Simulation summary

Crystal; Space group; Theory; Result; experimental value
Ba2Sr(BO3)2; R-3m, No. 166; DFT-r2SCAN; "root-mean-square displacement of oxygen along the c axis at 298 K 0.136 Å; O RMS displacement ⊥ c at 298 K 0.098 Å"; -
K3NaFeCl6; C2/m, No. 12; DFT-HSE06; "high-frequency dielectric constant ε_∞ 2.39; refractive index 1.55; birefringence Δn 0.007; electronic zero-frequency reflectivity R(0) 0.046; electronic contribution to the polarizability 23.4 Å³ per formula unit"; "K3NaFeCl6 (phase not stated): refractive index 1.589; K3NaFeCl6 (rinneite, R-3c): size of the birefringence 0.001 (single crystal, at 589 nm)"